Calculated properties

Crystal; System; Method; Remark; Result
β-Si3N4(0001) with 6.0 NH2 and 6.0 NH per nm²; reaction N-H* + AlBr3 → N-AlBr2* + HBr (first ligand exchange), 1.50 nm² cell; transition-state theory on HSE06-D3(BJ)//r²SCAN+rVV10; "r2SCAN+rVV10 missed its lab check on barriers; a higher saddle may lie on the way; the products lie above the transition state; the saddle may be that of another motion"; "log10 of the rate constant (s⁻¹) for reaction from the adsorbed state at 100 °C -4.6; log10 of the rate constant (s⁻¹) for reaction from the adsorbed state at 200 °C -0.8; log10 of the rate constant (s⁻¹) for reaction from the adsorbed state at 300 °C 1.8; log10 of the rate constant (s⁻¹) for reaction from the adsorbed state at 400 °C 3.6"
substitutional Pd at a lattice site 2.2 Å below the stepped Ir(211) surface; -; r²SCAN+rVV10 on rescaled rev-vdW-DF2 geometries; the same calculation in rev-vdW-DF2 missed its lab check on pure metals; "reaction energy ΔE for host + Pd(s) → Pd-substituted host + Ir(s) 0.28 eV; ΔE_seg (this site minus the equivalent site at 4.6 Å depth) -0.18 eV"